Q: What does r2SCAN+rVV10 give for an MFM capacitor at V = 0 (film: Pca21 Hf0.5Zr0.5O2 (001), both electrodes: Mo (110)) (8 cation planes thick, ordered alloy, bcc Mo strained to fit the film, abrupt single-domain model, polarization counted from cubic fluorite, with 1/2 O added and 1/2 H added for each outermost cation at its top interface, polarized away from the top interface, at the interface that the polarization points toward) (remark: not checked against measurements; the film reconstructed here)?
A: The areal density of contacts from the film's Zr to the electrode's Mo is 13.9 per nm², the shortest length of contacts from the film's Zr to the electrode's Mo is 2.80 Å and the mean length of contacts from the film's Zr to the electrode's Mo is 3.19 Å.